Formula & Case & Method & Remark & Segregation energy relative to a substitutional site in bulk Al (negative = favorable segregation) [eV] \\
\hline
Mg at the Σ5 (210)[001] symmetric tilt grain boundary in fcc Al & substituting for Al 1.3 Å from the boundary plane, one solute atom per 0.89 nm² & r2SCAN & this method missed its lab check & 0.13 \\